Within PBEsol at r²SCAN's lattice, Mg on Al's site next to interstitial H in wurtzite AlN [P63mc] (charge 0, Cs symmetry) is found to have a length of the defect's H-N bond of 1.050 Å and a H···N distance from the defect H atom to the nearest acceptor it points toward of 2.153 Å.